Computed values

GGA-PBEsol run on magnesium lutetium bismuth oxide Mg2LuBiO6 [R3] finished: electron band mass = 0.40 m_e